DFT results

We ran r2SCAN on Nb-doped Σ3 (112)[1-10] symmetric tilt grain boundary of fcc Ir (areal solute density 1/0.72 nm⁻²) (remark: this method missed its lab check) and found that its segregation energy from a substitutional site in bulk Ir (negative if bound) (most stable site) is 0.15 eV.